With HSE06+D3(BJ), we obtain for a sheet of HfZrS2Te2 (Cm) (1 layer) a calculated smallest direct gap of 0.768 eV.
Calculations on RhPdAs (10-10) (P-62m, No. 189) (16.7 Å film) with mBEEF yield a work function of 4.7 eV.
Calculations on RaBiSbO6 (C2, No. 5) with PBEsol (remark: doubtful) yield a hole mass (harmonic mean over directions) of 2.685 m_e.
With HSE06, we obtain for V3Rh2Pt (110) (P4/mmm, No. 123) (5.7 Å film) (remark: doubtful: it includes the strain energy of another functional's geometry) a surface energy of 2.8 J/m².